DFT results

| formula | symmetry | case | theory | remark | result |
|---|---|---|---|---|---|
| α-Al2O3 | R-3c | Mg atom occupying an Al lattice site adjacent to a Ge atom occupying an Al lattice site (Mg_Al–Ge_Al), charge +1, spin 1/2, about C1 symmetry, nucleus: Al with 6 O at 1.79 to 2.22 Å, 2.22 Å from the atom with the most spin | PBEsol on HSE06 geometries | HSE06, which gave the structure, may spread the hole too far | ²⁷Al nuclear quadrupole coupling constant (NQCC) 4.32 MHz; site spin magnetisation (Voronoi-cell integration) 0.001 electrons |
| aluminum nitride AlN | - | vanadium atom occupying an Al lattice site, charge +1, spin 1/2, about Cs symmetry, nucleus: Al with 4 N at 1.87 to 1.92 Å, 3.15 Å from the atom with the most spin, mean of 2 alike | DFT-HSE06 | sensitive to the k-mesh | ²⁷Al nuclear quadrupole coupling constant (NQCC) 3.68 MHz; η 0.72; site spin magnetisation (Voronoi-cell integration) 0.004 electrons; atomic s spin population ρs (PAW sphere) 0.001 electrons; PAW-sphere p spin population of the atom 0.002 electrons |